Compound; Space group; Functional; Remark; Result
orthorhombic Cr2OTeBr2; Pmm2, orthorhombic; rev-vdW-DF2; -; "density ρ 4.715 g cm⁻³; mean NN distance 2.318 angstrom; a 3.256 angstrom; cell length b 5.600 angstrom; c lattice constant 7.870 angstrom; average distance from the Te site to its 4 nearest neighbors 2.766 angstrom"
ZrV; Cmmm; r²SCAN; doubtful; compression modulus 93 GPa